Computed values

compound	symmetry	method	result
LiCuHgI4	P222	DFT-PBE	average distance d_avg from Li to the 4 nearest atoms 2.793 Å
NaLi3Ge8N12	Cm	DFT-PBEsol	average distance d_avg from Li to the 4 nearest atoms 2.152 Å; average distance d_avg from Na to the 4 nearest atoms 2.305 Å